MACE-MPA-0 (machine-learned potential) gives HfNb2NiSi4 in Pm an atomic volume of 15.0 Å^3/atom. DFT-PBEsol predicts that Fe2ZnSi in P4/mmm (+3% uniaxial strain along [001]) has an a-axis length of 2.737 Å, a lattice parameter c of 5.915 Å, a ρ of 7.689 g/cm³, an average nearest-neighbour interatomic distance of 2.391 Å, a shortest Zn–neighbor distance in the first coordination shell of 2.535 Å and a longest Zn–neighbour distance in the first coordination sphere of 2.958 Å. r²SCANh gives ZrSnPt2Se8 in P1 (biaxially strained by +2% in the (001) plane, cell otherwise fixed) a calculated bandgap energy of 1.19 eV. DFT (LDA) gives MgHgPt3Si in R3m a DOS near EF (about ±0.2 eV) of 0.193 states/eV per atom. LAK gives ScPdSn in P-62m (uniaxial [0001] strain of +2%, laterally clamped) a calculated bandgap energy of 0.00 eV. DFT-PBEsol predicts that Ti4AlGeC2 in P-6m2 has a single-crystal elastic constant C33 of 295.8 GPa, a single-crystal elastic constant C44 of 125.7 GPa, an isotropic Poisson ratio (VRH) of 0.194, a longitudinal wave velocity of the polycrystalline aggregate of 8.014 km s⁻¹, a polycrystalline shear wave velocity of 4.939 km s⁻¹ and a Debye temperature ΘD from the average sound velocity of 684.5 K. DFT-r2SCAN predicts that CuCr2IO6 in R3 has an E_f of -1.24 eV/atom. DFT-r2SCAN predicts that Nb3Hf2Ta3C8 in P2/m (remark: without LO-TO splitting) has an ω_max(Γ) of 705 1/cm. AM05 predicts that L12 Fe3Pt in Pm-3m has a calculated bandgap energy of 0.00 eV. PET-MAD-S 1.6+D3(BJ) (machine-learned potential) gives C18H10Cl2O2S2 in P-1 (uniaxial [100] strain of -3.6%, laterally clamped) (remark: without LO-TO splitting) an ω_max(Γ) of 3204 1/cm. DFT-r2SCAN predicts that PbZn3SeTe3 in Amm2 has a ρ of 5.869 g/cm³, an average nearest-neighbour interatomic distance of 2.622 Å, an a-axis length of 4.253 Å, a b-axis length of 10.60 Å, a lattice parameter c of 10.86 Å and an average distance from the Pb site to its 4 nearest neighbors of 3.128 Å. DFT-PBEsol predicts that Al5P2Sb3 in Imm2 has a calculated lowest direct bandgap of 0.317 eV. DFT (LDA) predicts that FePdNi6 in P4/mmm has a DOS near EF (about ±0.2 eV) of 1.266 states/eV per atom, a spin polarization near EF of -63.45 %, a G_VRH of 104.5 GPa, an E_VRH of 274.7 GPa, a single-crystal elastic constant C11 of 409.4 GPa and a single-crystal elastic constant C12 of 128.1 GPa. DFT-PBEsol predicts that RhCo6Pt in P4/mmm ((100) plane strained biaxially by -3%) has a magnetic moment per atom of 1.38 μ_B/atom. DFT-PBEsol gives Co5Al4Ge in P4/mmm (FM ordering) an E_f of -0.53 eV/atom. LDA+SOC gives MnCo2Ni9 in P4/mmm (under 4 GPa) a magnetic moment per atom of 1.00 μ_B/atom.